Computed values

CuPt-type AlInP2, (11-20) face, 8.1 Å slab
functional: LDA
EA: 4.2 eV

AsIn2Sb (P3m1), (11-20) face, 4.4 Å slab
functional: PBEsol
EA: 3.7 eV

SSeW (Pm), two-dimensional structure, 1L
functional: PBE+D3(BJ)
mean nearest-neighbour (NN) spacing: 2.455 angstrom
distance between the outermost atomic planes: 3.261 angstrom
unit-cell parameter a: 3.221 angstrom

AlAs3Ga2 (Cmc21), (010) face, 3.5 Å slab
functional: PBEsol
EA: 3.5 eV

S3SeSn2 (Imm2), As-for-S substitution (AsS) (site 2 of 3), substituted fraction x = 1/12
functional: PET-OMat-S (machine-learned potential)
substitution energy E_sub: 1.4 eV

LiAlO2 (P41212), (001) surface, 6.3 Å film
functional: HSE06@PBE
calculated VBM–CBM gap: 5.5 eV

MoS4Ta (P-6m2), Cl-for-S substitution (ClS) (next to 3 Mo), 25% Cl doping
functional: PBE+D3(BJ)
mean density of states in a window of roughly ±0.4 eV centred on E_F: 0.699 states/eV per atom

WTiSi2 (P-6m2)
functional: BLYP
mean density of states in a window of roughly ±0.2 eV centred on E_F: 0.452 states/eV per atom
average electron speed at the Fermi level: 4.243 10⁵ m/s

orthorhombic perovskite O3SrZr (Pnma), (001) face, 5.8 Å slab
functional: HSE06@PBE
calculated VBM–CBM gap: 4.9 eV

BeCl2 (P-3m1), two-dimensional structure, N = 3 layers
functional: r²SCAN+D3(BJ)
IP: 8.0 eV

COWZr (R3m), Ti-for-Zr substitution (TiZr), substituted fraction x = 1/7
functional: PBEsol
unit-cell parameter a: 3.126 angstrom
c: 16.16 angstrom
average distance from the dopant site to its 6 nearest neighbors: 2.125 angstrom
per-atom volume change ΔV/V_0: -2.118 %

CdO4S (Cmcm)
functional: r2SCAN
remark: doubtful
reciprocal of the direction-averaged inverse hole effective mass: 3.358 m0

AsBiGa2 (R3m), (11-20) face, 6.4 Å slab
functional: PET-OMat-S (machine-learned potential)
γ_surf: 0.3 J/m^2

AgAl4 (P-6m2)
functional: LAK
mean density of states in a window of roughly ±0.4 eV centred on E_F: 0.341 states/eV per atom

I4LaSr (C2/c), (001) face, 12.4 Å slab
functional: PBE
EA: 2.4 eV

CN3Nb4 (Pm-3m)
functional: r2SCAN
average volume per atom: 11 A^3/atom

A15 Mo3Si (Pm-3n), neutral Mo vacancy (VMo), 32-atom supercell, Mo-rich conditions
functional: MS2
remark: doubtful: it includes the strain energy of another functional's geometry
formation energy: 2.4 eV

AlGaIn2O6 (R3)
functional: PBEsol
mass per unit volume: 6.601 g/cm^3
mean nearest-neighbour (NN) spacing: 1.956 angstrom
unit-cell parameter a: 5.205 angstrom
c: 13.59 angstrom
average distance from In to its 6 nearest neighbors: 2.186 angstrom
average distance from Ga to its 6 nearest neighbors: 2.018 angstrom

CuNi3Sn2, (001)-cut slab, thickness ≈ 13 Å, indexed as {001} in the underlying tetragonal cell, Si substituted for the outermost Sn
functional: PBE
mean density of states in a window of roughly ±0.2 eV centred on E_F: 0.583 states/eV per atom

CdMg2O4Zn (Pmm2), neutral O vacancy (VO) (site 1 of 4), relative to the pure elements, supercell of 32 atoms
functional: r2SCAN
formation energy: 5.1 eV

HgSe2Zn (P3m1), (11-20) face, 4.1 Å slab
functional: HSE06
EA: 3.5 eV

alpha-Ca, (110) face, 11.7 Å slab
functional: PBE
γ_surf: 0.5 J/m^2

SC16 AsGa, (110) face, 12.2 Å slab
functional: HSE06
IP: 4.9 eV
observed: AsGa (F-43m): ionisation energy = 5.4 eV (single crystal, (110) face, cleaved surface, photoelectric yield spectra)

Na2BiSbO4 (C2)
functional: PBEsol+D3
remark: doubtful: it includes the strain energy of another functional's geometry
ΔE_mix vs. C2/c NaBiO2 and C2/c NaSbO2: -1.411 meV per atom